Calculated properties

With rev-vdW-DF2//r²SCAN+rVV10, we obtain for MoF6 adsorbed on a full inhibitor layer of butylphosphonic acid (bound by BuPO3H2 + OH* → PC4H10O3* + H2O; 5.4 per nm²) on amorphous Al2O3 with 7.2 OH per nm² (1.11 nm² cell) (remark: not checked against measurements; one patch of a glass that a learned potential made; the reference layer relaxed to a lower form; the slab has a lower form) a molecular ΔE$_{ads}$ (negative for binding) of -0.30 eV.
With rev-vdW-DF2//r²SCAN+rVV10, we obtain for bis(ethylcyclopentadienyl)ruthenium adsorbed on a full inhibitor layer of aniline (bound by aniline → C6H6N* + ½ H2; 2.6 per nm²) on bare Mo(110) slab (surface cell area 1.54 nm²) (remark: not checked against measurements) a molecular ΔE$_{ads}$ (negative for binding) of -0.69 eV.
With rev-vdW-DF2//r²SCAN+rVV10, we obtain for bis(ethylcyclopentadienyl)ruthenium adsorbed on a full inhibitor layer of iodoethane (bound by EtI → C2H4* + I* + ½ H2; 2.5 per nm²) on bare Ru(0001) (1.57 nm² cell) (remark: not checked against measurements) a molecular ΔE$_{ads}$ (negative for binding) of -0.80 eV.
With rev-vdW-DF2//r²SCAN+rVV10, we obtain for (2,4-dimethylpentadienyl)(ethylcyclopentadienyl)ruthenium adsorbed on a full inhibitor layer of trimethoxy(propyl)silane (bound by Si(nPr)(OMe)3 → SiC5H13O2* + CH3O*; 1.7 per nm²) on bare TiN(100) (1.78 nm² cell) (remark: not checked against measurements; its electronic state is in doubt) a molecular ΔE$_{ads}$ (negative for binding) of -0.55 eV.